First-principles data

With DFT (PBEsol), we obtain for the bcc W(110)/Cl/bcc W(110) junction with 12.3 Cl atoms per nm² (listed from the bottom up, close-packed rows parallel) (remark: the same calculation in r2SCAN missed its lab check; an idealized interface; a small or negative work is unsure; a lower structure may exist) a minimum work of separation of 0.03 J m-2. Calculations on the Σ11 [1-10] asymmetric tilt boundary with (995)/(-3 -3 13) boundary planes in FCC Cu with DFT (r2SCAN) (remark: not checked against measurements; the work of separation may be too high; may not be converged; may depend on the cell's size) yield a work of separation, W_sep of 3.00 J m-2. Calculations on the Σ19 (331)[1-10] STGB in CsCl-type IrAl with DFT (PBEsol) (remark: not checked against measurements) yield a work of separation, W_sep of 3.20 J m-2. Calculations on the Σ57 (774)[1-10] symmetric tilt grain boundary in bcc Mo with RPBE (remark: not checked against measurements) yield a work of separation, W_sep of 3.75 J m-2. With RPBE, we obtain for the Σ19 (32-50)[0001] symmetric tilt grain boundary in hcp Ru (remark: not checked against measurements; a lower structure may exist; the work of separation may be too high; may not be converged) a work of separation, W_sep of 4.75 J m-2. With DFT (r2SCAN), we obtain for the Σ5 (210)[001] symmetric tilt grain boundary in L12 Al3Sc (remark: not checked against measurements) a work of separation, W_sep of 2.28 J m-2. With DFT (PBEsol), we obtain for the (3 3 10)[1-10] symmetric tilt GB in C11b-structured MoSi2 (remark: not checked against measurements) a work of separation, W_sep of 3.68 J m-2. Calculations on the Σ3 (110)/(114)[1-10] asymmetric tilt grain boundary in diamond-cubic C with hybrid DFT (HSE06) (remark: not checked against measurements; may depend on the cell's size) yield a work of separation, W_sep of 9.04 J m-2. Calculations on the Σ13 (510)[001] symmetric tilt grain boundary in fcc Au with DFT (PBEsol) (remark: not checked against measurements) yield a work of separation, W_sep of 1.93 J m-2. Calculations on the Σ7 (321)[-111] symmetric tilt grain boundary in CsCl-type RhAl with DFT (r2SCAN) (remark: not checked against measurements) yield a work of separation, W_sep of 3.21 J m-2. Calculations on the CsCl-type RuAl(110)–C–CsCl-type RuAl(110) junction with 7.9 C atoms per nm² (listed from the bottom up, close-packed rows parallel) with RPBE (remark: the same calculation in r2SCAN missed its lab check; an idealized interface; a lower structure may exist) yield a minimum work of separation of 3.43 J m-2. Calculations on the Σ13 (31-40) twin boundary in WC-type MoP with DFT (r2SCAN) (remark: not checked against measurements) yield a work of separation, W_sep of 3.68 J m-2. Calculations on the Σ13 (510)[001] symmetric tilt grain boundary in θ-CuAl2 with RPBE (remark: not checked against measurements; a lower structure may exist) yield a work of separation, W_sep of 1.78 J m-2. With DFT (r2SCAN), we obtain for the (21-34) twin boundary in hcp Zr (remark: not checked against measurements; r2SCAN puts another bulk phase lower; may depend on the cell's size; the boundary is a wide layer) a work of separation, W_sep of 3.10 J m-2. Calculations on the Σ5 (310)[001] symmetric tilt grain boundary in rock-salt TaC with DFT (r2SCAN) (remark: not checked against measurements) yield a work of separation, W_sep of 2.44 J m-2. Calculations on the Σ37 (610)[001] symmetric tilt grain boundary in fcc Al with DFT (r2SCAN) (remark: not checked against measurements) yield a work of separation, W_sep of 1.62 J m-2.